With rev-vdW-DF2, we obtain for tantalum occupying one molybdenum site in a single layer of 2H-MoS<sub>2</sub> in vacuum with both in-plane lattice constants expanded by 4% (remark: not checked against measurements) a neutral-defect formation energy versus bcc Ta and bcc Mo of -0.81 eV.
With BEEF-vdW on rescaled rev-vdW-DF2 geometries, we obtain for B in place of one Ni atom 0.2 Å below the Al/Ni-terminated NiAl(110) surface (remark: the same calculation in rev-vdW-DF2 missed its lab check on pure metals) a reaction energy for substituting B for Ni, consuming BH<sub>3</sub>(g) and releasing 3/2 H<sub>2</sub>(g) and ferromagnetic Ni(s) of 1.40 eV and a segregation energy ΔE<sub>seg</sub> referenced to a like site 4.2 Å beneath the surface (negative values favour this site) of -0.52 eV.
With a collision-limit estimate on CCSD(T)//PBE0-D3(BJ), we obtain for the gas-phase reaction Ge(allyl)Me3 → GeMe3 + allyl (remark: not checked against measurements; the program warned about an electronic state) a log10 k<sub>∞</sub> (s⁻¹), upper bound, 200 °C of -12.3, a log10 k<sub>∞</sub> (s⁻¹), upper bound, 300 °C of -6.9 and a log10 k<sub>∞</sub> (s⁻¹), upper bound, 400 °C of -3.1.
Calculations on the gas-phase reaction Ag(NEt2) → Ag(NHEt) + C2H4 with transition-state theory on PBE0-D3(BJ) (remark: not checked against measurements) yield a lg(k∞/s⁻¹) at T = 200 °C of -8.7, a lg(k∞/s⁻¹) at T = 300 °C of -4.8 and a lg(k∞/s⁻¹) at T = 400 °C of -2.0.